Calculated properties

RPBE//rev-vdW-DF2 predicts that the loss of one H atom from adsorbed Si$_{2}$H$_{6}$ to the Mo(110) surface, leaving SiH$_{3}$SiH$_{2}$* and H*, at an oxygen precoverage of 8.0 atoms per nm² (1.12 nm² cell) (remark: the layer rearranges into a higher form than its reference, and a lower one may exist; an adsorbate has partly split) has a reverse barrier height, E$_{b}$,rev, from products at infinite separation on the surface of 0.31 eV.